First-principles data

Crystal; Case; Theory; Remark; Bader effective charge of iridium in the ground state [e]; q_Bader(Ir) with the core hole (hole charge included) [e]
pristine Ir(111); "surface Ir atom (bonded to 9 Ir, and to Si of the adsorbate; 0.1 Å above the adsorbate-free surface's top heavy atom) beside reacted SiHCl3 (split into Cl2Si (on Ir), H (on Ir) and Cl (on Ir)), coverage 0.98 × 10¹⁴ cm⁻²"; r2SCAN on r2SCAN+rVV10 geometries; other products may be lower; -0.55; -0.65